Simulation summary

Formula & Symmetry & Case & Method & Remark & Result \\
\hline
PtNi & R-3m & - & MEAM (force field) & - & lowest q = 0 optical phonon frequency ν_opt (minus sign if imaginary) 137.9 cm-1 \\
rhombohedral CrZr2N & R-3m, No. 166 & - & HSE03 & - & lowest q = 0 optical phonon frequency ν_opt (minus sign if imaginary) 92.79 cm-1 \\
orthorhombic AlLa2Si & Amm2, No. 38 & - & HSE06 hybrid DFT & - & lowest q = 0 optical phonon frequency ν_opt (minus sign if imaginary) 96.01 cm-1 \\
Mg2AuCu & Fm-3m & - & DFT-LDA & - & lowest q = 0 optical phonon frequency ν_opt (minus sign if imaginary) 88.14 cm-1 \\
rhombohedral ZnHgCd2S4 & R3m, No. 160 & +2% [1-100] uniaxial strain & r2SCAN meta-GGA & - & lowest q = 0 optical phonon frequency ν_opt (minus sign if imaginary) 24.43 cm-1 \\
orthorhombic MgBa2Si & Amm2, No. 38 & - & SevenNet-0 (machine-learned potential) & - & lowest q = 0 optical phonon frequency ν_opt (minus sign if imaginary) 47.72 cm-1 \\
orthorhombic cyanogen & Pbca, No. 61 & external pressure of 2 GPa & rVV10 & - & lowest q = 0 optical phonon frequency ν_opt (minus sign if imaginary) 61.93 cm-1 \\
orthorhombic NaH2I & Pmmn, No. 59 & - & GGA-PBEsol & doubtful: two programs disagree under PBEsol & lowest q = 0 optical phonon frequency ν_opt (minus sign if imaginary) -157.9 cm-1 \\
trigonal MoNaCsCl6 & P312, No. 149 & +1.2% (0001) biaxial strain & GGA-PBEsol & - & lowest q = 0 optical phonon frequency ν_opt (minus sign if imaginary) 13.47 cm-1 \\
trigonal K5RbP2 & P3m1, No. 156 & +1.5% (0001) biaxial strain & Hartree-Fock & - & lowest q = 0 optical phonon frequency ν_opt (minus sign if imaginary) 46.91 cm-1 \\
CsNaPtH2 & R3m & - & SevenNet-l3i5 (machine-learned potential) & doubtful: it relaxed to a cell whose proportions differ from the given one's by over 8% & lowest q = 0 optical phonon frequency ν_opt (minus sign if imaginary) -38.94 cm-1 \\
monoclinic Pt2Co3Fe & P2/m, No. 10 & - & GGA-PBEsol & - & lowest q = 0 optical phonon frequency ν_opt (minus sign if imaginary) 73.75 cm-1 \\
ZrGa2 & P6/mmm & +1.5% shear strain between [0001] and [11-20] & SOGGA & - & lowest q = 0 optical phonon frequency ν_opt (minus sign if imaginary) 45.20 cm-1 \\
tetragonal InNiAu2 & I-4m2, No. 119 & - & GGA-PBEsol & - & lowest q = 0 optical phonon frequency ν_opt (minus sign if imaginary) 91.17 cm-1; phonon contribution to the basal-plane electrical resistivity at 300 K 13.48 μΩ cm; phonon resistivity ρph parallel to c at T = 300 K 8.218 μΩ cm; total EPC strength λ 0.317; electronic mean free path at T = 300 K 9.378 nm \\
trigonal AlInBaGe2 & P3m1, No. 156 & - & r2SCAN meta-GGA & - & lowest q = 0 optical phonon frequency ν_opt (minus sign if imaginary) 53.27 cm-1 \\
tetragonal AuCuLu10 & I4/mmm, No. 139 & -1.2% [001] uniaxial strain & GGA-PBEsol & - & lowest q = 0 optical phonon frequency ν_opt (minus sign if imaginary) 45.53 cm-1 \\
Tl3PS3 & R3m & - & GGA-PBEsol & - & lowest q = 0 optical phonon frequency ν_opt (minus sign if imaginary) 17.75 cm-1 \\
tetragonal AlCd2NaS4 & I-42m, No. 121 & lattice parameters set to NaMg2AlS4 values & r2SCAN meta-GGA & - & lowest q = 0 optical phonon frequency ν_opt (minus sign if imaginary) 61.12 cm-1; average electronic part of the relative permittivity 4.591; long-wavelength refractive index n∞ averaged over polarisation directions 2.143; birefringence (ne − no) -0.033 \\
trigonal Os2SrO6 & P-31m, No. 162 & +1.5% (0001) biaxial strain & DFT-LDA & - & lowest q = 0 optical phonon frequency ν_opt (minus sign if imaginary) 99.83 cm-1 \\
trigonal Mg2CaP2 & P-3m1, No. 164 & -2.4% [0001] uniaxial strain & PET-OMat-S (machine-learned potential) & - & lowest q = 0 optical phonon frequency ν_opt (minus sign if imaginary) 162.2 cm-1; lattice thermal conductivity at 300 K, averaged over x, y and z 7.180 W m⁻¹ K⁻¹; phonon thermal conductivity perpendicular to the c-axis at 300 K 7.264 W m⁻¹ K⁻¹; c-axis κ_lat at 300 K 7.011 W m⁻¹ K⁻¹; directionally averaged lattice thermal conductivity at 300 K without isotope scattering 7.333 W m⁻¹ K⁻¹ \\
rhombohedral Hg2Mg2S3Se & R3m, No. 160 & -3% (11-20) biaxial strain & MACE-MPA-0 (machine-learned potential) & - & lowest q = 0 optical phonon frequency ν_opt (minus sign if imaginary) 17.19 cm-1 \\
orthorhombic MgCaSrP2 & Cmc2_1, No. 36 & - & GGA-PBEsol & - & lowest q = 0 optical phonon frequency ν_opt (minus sign if imaginary) 89.39 cm-1 \\
Ti3Ru & Pm-3n & - & PET-OMAD-S (machine-learned potential) & - & lowest q = 0 optical phonon frequency ν_opt (minus sign if imaginary) 139.5 cm-1 \\
BaHgSe2 & Amm2 & - & PET-MAD-S 1.6 (machine-learned potential) & - & lowest q = 0 optical phonon frequency ν_opt (minus sign if imaginary) 31.62 cm-1 \\